At the PET-OMat-S (machine-learned potential) level, substitutional Pd on the Ag site (site 4 of 4) in Ag₄CdGe₂S₇ in Cc (1 in every 8 substituted) shows a substitution energy E_sub of 0.66 eV.